Calculations on Ag2CdSnSe2S2 (Pc) with r2SCAN+rVV10 yield a V/N of 25.8 Å³ per atom.